Calculations on a (10-12)-oriented surface of Ta2Co3Ga (space group P6_3/mmc) with RPBE yield a DFT-RPBE adsorption energy Ead of molecularly adsorbed N2 of -0.70 eV.